tetragonal NiPt2Co (#123) was studied in EAM (force field) (remark: doubtful: the cell and its end members may not have kept one structure), where its energy of mixing from Ni3Co and Pt3Co in the Pm-3m structure equals -87.63 meV/atom.